DFT results

amorphous SiO2 with 4.1 OH per nm², reaction O-H* + Cu(hfac)2 → O-Cu(hfac)* + Hhfac (Cu(hfac)2 = bis(hexafluoroacetylacetonato)copper), 2.90 nm² cell, gas at 10 Pa; transition-state theory on rev-vdW-DF2//r2SCAN+rVV10 (remark: this method missed its lab check on sticking probabilities; one patch of a glass that a learned potential made; the slab has a lower form); Arrhenius activation energy of the reaction from the adsorbed state at 250 °C 0.78 eV; lg(k/s⁻¹) for the reaction starting from the adsorbed state, 250 °C 4.4; log10 of the probability of reaction per gas-surface collision at 250 °C -5.0